crystal  theory  remark  result  measured
Pm-3m SrTiO3(110) on P-4m2 InGaP2(100) [zincblende (110)]  r2SCAN+rVV10 with HSE06 band edges  -  VBM of the film relative to the substrate -3.09 eV; CBM of the film relative to the substrate -1.53 eV  -
CuCl (110) on top of Ho$_{2}$O$_{3}$ (110)  r2SCAN+rVV10 with HSE06 band edges  4f levels left out  VBM of the film relative to the substrate 2.72 eV; CBM of the film relative to the substrate -0.458 eV  -
Pnma SrZrO3(001) on Pnma CaZrO3(001), fit 3  r2SCAN+rVV10 with HSE06 band edges  -  VBM of the film relative to the substrate -0.0196 eV; CBM of the film relative to the substrate -0.349 eV  -
SnS (100) on top of RbLuS$_{2}$ (10-14), fit 2  r2SCAN+rVV10 with HSE06 band edges  -  VBM of the film relative to the substrate 0.965 eV; CBM of the film relative to the substrate -1.04 eV  -
NaI (110) on top of Y$_{2}$SiO$_{5}$ (10-1)  r2SCAN+rVV10 with HSE06 band edges  -  VBM of the film relative to the substrate 1.86 eV; CBM of the film relative to the substrate -0.235 eV  -
RbCl (100) on top of Ca$_{4}$Sb$_{2}$O (001), fit 2  r2SCAN+rVV10 with HSE06 band edges  -  VBM of the film relative to the substrate -4.32 eV; CBM of the film relative to the substrate 0.610 eV  -
B$_{6}$As (01-12) on top of V$_{2}$O$_{5}$ (001)  r2SCAN+rVV10 with HSE06 band edges  -  VBM of the film relative to the substrate 0.919 eV; CBM of the film relative to the substrate 1.48 eV  -
P42/nmc HfO2(100) on F-43m GaN(110)  r2SCAN+rVV10 with HSE06 band edges  -  VBM of the film relative to the substrate -1.29 eV; CBM of the film relative to the substrate 2.01 eV  the interface of GaN with HfO2: valence band offset 0.3 eV (in size), conduction band offset 0.9 eV (HfO2's edge is the higher, PEALD HfO2, XPS)
Pm-3m SrTiO3(100) on Fm-3m BaS(100)  r2SCAN+rVV10 with HSE06 band edges  -  VBM of the film relative to the substrate -1.46 eV; CBM of the film relative to the substrate -1.18 eV  -
BaB$_{2}$Se$_{6}$ (001) on top of CaS (100)  r2SCAN+rVV10 with HSE06 band edges  -  VBM of the film relative to the substrate -0.531 eV; CBM of the film relative to the substrate -1.34 eV  -
CaTiO$_{3}$ (010) on top of SrZnF$_{4}$ (001)  r2SCAN+rVV10 with HSE06 band edges  -  VBM of the film relative to the substrate 1.12 eV; CBM of the film relative to the substrate -2.61 eV  -
Fm-3m SrCl2(111) on Fddd RuGa2(010)  r2SCAN+rVV10 with HSE06 band edges  -  VBM of the film relative to the substrate -4.20 eV; CBM of the film relative to the substrate 1.86 eV  -
KF (100) on top of AlGaN$_{2}$ (100) [wurtzite (11-20)]  r2SCAN+rVV10 with HSE06 band edges  -  VBM of the film relative to the substrate -6.31 eV; CBM of the film relative to the substrate -2.30 eV  -
MnS (100) on top of La$_{2}$SiO$_{5}$ (100)  r2SCAN+rVV10 with HSE06 band edges  -  VBM of the film relative to the substrate 2.37 eV; CBM of the film relative to the substrate -1.05 eV  -
CaO (100) on top of SrTiO$_{3}$ (100)  r2SCAN+rVV10 with HSE06 band edges  -  VBM of the film relative to the substrate -0.730 eV; CBM of the film relative to the substrate 1.25 eV  -
MgF$_{2}$ (110) on top of cubic C (110), fit 3  r2SCAN+rVV10 with HSE06 band edges  -  VBM of the film relative to the substrate -4.41 eV  -